{"formula": "LiAgTeCl6", "sg": "P-31c", "xc": "r2SCAN+rVV10", "conduction-band density-of-states effective mass [m_e]": 1.9, "300 K effective density of conduction-band states N_C [cm^-3]": 6.6e+19, "energy separation between the two lowest conduction bands [eV]": 0.24, "hole effective mass [m_e]": 1.7, "m*_DOS,h [m_e]": 3.5, "N_v at 300 K [cm^-3]": 1.7e+20}
{"formula": "Zr2N2Se", "sg": "Immm", "xc": "DFT (r2SCAN)", "conduction-band density-of-states effective mass [m_e]": 1.3, "300 K effective density of conduction-band states N_C [cm^-3]": 3.8e+19, "energy separation between the two lowest conduction bands [eV]": 0.93, "hole effective mass [m_e]": 0.72, "m*_DOS,h [m_e]": 1.1, "N_v at 300 K [cm^-3]": 2.9e+19}
{"formula": "K2TlCdF5", "sg": "Immm", "xc": "DFT (r2SCAN)", "conduction-band density-of-states effective mass [m_e]": 1.1, "300 K effective density of conduction-band states N_C [cm^-3]": 3e+19, "energy separation between the two lowest conduction bands [eV]": 0.44, "hole effective mass [m_e]": 1.9, "m*_DOS,h [m_e]": 6.8, "N_v at 300 K [cm^-3]": 4.4e+20}
{"formula": "Tl3NpCl6", "sg": "P21/c", "xc": "r2SCAN+rVV10", "conduction-band density-of-states effective mass [m_e]": 11, "300 K effective density of conduction-band states N_C [cm^-3]": 8.6e+20, "energy offset of the next same-spin conduction band [eV]": 0.00, "energy offset to the CBM of the other spin channel [eV]": 0.29, "hole effective mass [m_e]": 25, "m*_DOS,h [m_e]": 9.0}
{"formula": "KOCN", "sg": "R3m", "xc": "DFT (r2SCAN)", "conduction-band density-of-states effective mass [m_e]": 0.67, "300 K effective density of conduction-band states N_C [cm^-3]": 1.4e+19, "energy separation between the two lowest conduction bands [eV]": 3.47, "hole effective mass [m_e]": 4.6, "m*_DOS,h [m_e]": 7.5, "N_v at 300 K [cm^-3]": 5.1e+20}
{"formula": "Na2PmAcTe4", "sg": "P2/m", "xc": "r2SCAN+rVV10", "conduction-band density-of-states effective mass [m_e]": 0.72, "300 K effective density of conduction-band states N_C [cm^-3]": 1.5e+19, "energy separation between the two lowest conduction bands [eV]": 0.07, "hole effective mass [m_e]": 0.92, "m*_DOS,h [m_e]": 2.4, "N_v at 300 K [cm^-3]": 9.5e+19}
{"formula": "ordered Rb0.5Na0.5TlCl4", "sg": "I-4", "xc": "r2SCAN+rVV10", "conduction-band density-of-states effective mass [m_e]": 0.62, "300 K effective density of conduction-band states N_C [cm^-3]": 1.2e+19, "energy separation between the two lowest conduction bands [eV]": 0.80, "hole effective mass [m_e]": 6.5, "m*_DOS,h [m_e]": 12, "N_v at 300 K [cm^-3]": 1.1e+21}
{"formula": "Fe3O2F4", "sg": "Pm", "xc": "r2SCAN+U", "conduction-band density-of-states effective mass [m_e]": 10, "300 K effective density of conduction-band states N_C [cm^-3]": 8.3e+20, "energy offset of the next same-spin conduction band [eV]": 0.00, "energy offset to the CBM of the other spin channel [eV]": 0.31, "m*_DOS,h [m_e]": 15, "N_v at 300 K [cm^-3]": 1.4e+21}
{"formula": "Cs2CdZnCl6", "sg": "Fm-3m", "xc": "r2SCAN+rVV10", "conduction-band density-of-states effective mass [m_e]": 0.26, "300 K effective density of conduction-band states N_C [cm^-3]": 3.4e+18, "energy separation between the two lowest conduction bands [eV]": 4.24, "hole effective mass [m_e]": 1.2, "m*_DOS,h [m_e]": 5.9, "N_v at 300 K [cm^-3]": 3.6e+20}
{"formula": "Ca2BeMnO5", "sg": "Cmc21", "xc": "r2SCAN+U", "conduction-band density-of-states effective mass [m_e]": 2.6, "300 K effective density of conduction-band states N_C [cm^-3]": 1e+20, "energy offset of the next same-spin conduction band [eV]": 0.32, "energy offset to the CBM of the other spin channel [eV]": 0.90, "hole effective mass [m_e]": 2.6, "m*_DOS,h [m_e]": 1.9}
{"formula": "K2Mg3S4", "sg": "P2/c", "xc": "r2SCAN+rVV10", "conduction-band density-of-states effective mass [m_e]": 0.32, "300 K effective density of conduction-band states N_C [cm^-3]": 4.5e+18, "energy separation between the two lowest conduction bands [eV]": 0.59, "hole effective mass [m_e]": 1.6, "m*_DOS,h [m_e]": 4.0, "N_v at 300 K [cm^-3]": 2e+20}
{"formula": "RbGaThBr6", "sg": "P-31c", "xc": "r2SCAN+rVV10", "conduction-band density-of-states effective mass [m_e]": 27, "300 K effective density of conduction-band states N_C [cm^-3]": 3.6e+21, "energy separation between the two lowest conduction bands [eV]": 0.00, "hole effective mass [m_e]": 19, "m*_DOS,h [m_e]": 20, "N_v at 300 K [cm^-3]": 2.2e+21}
{"formula": "ZnTeO4", "sg": "Pbcn", "xc": "DFT (r2SCAN)", "conduction-band density-of-states effective mass [m_e]": 0.38, "300 K effective density of conduction-band states N_C [cm^-3]": 5.9e+18, "energy separation between the two lowest conduction bands [eV]": 1.19, "hole effective mass [m_e]": 1.6, "m*_DOS,h [m_e]": 2.3, "N_v at 300 K [cm^-3]": 8.6e+19}
{"formula": "Cs4P3", "sg": "Cmcm", "xc": "r2SCAN+rVV10", "conduction-band density-of-states effective mass [m_e]": 7.4, "300 K effective density of conduction-band states N_C [cm^-3]": 5.1e+20, "energy offset of the next same-spin conduction band [eV]": 0.69, "hole effective mass [m_e]": 3.7, "m*_DOS,h [m_e]": 3.6, "N_v at 300 K [cm^-3]": 1.7e+20}
{"formula": "Zr2CoIrSb2", "sg": "Pm", "xc": "DFT (r2SCAN)", "conduction-band density-of-states effective mass [m_e]": 2.7, "300 K effective density of conduction-band states N_C [cm^-3]": 1.1e+20, "energy separation between the two lowest conduction bands [eV]": 0.23, "hole effective mass [m_e]": 1.0, "m*_DOS,h [m_e]": 1.8, "N_v at 300 K [cm^-3]": 5.8e+19}
{"formula": "SrY2Te4", "sg": "Cmcm", "xc": "r2SCAN+rVV10", "conduction-band density-of-states effective mass [m_e]": 0.58, "300 K effective density of conduction-band states N_C [cm^-3]": 1.1e+19, "energy separation between the two lowest conduction bands [eV]": 0.07, "hole effective mass [m_e]": 0.59, "m*_DOS,h [m_e]": 0.68, "N_v at 300 K [cm^-3]": 1.4e+19}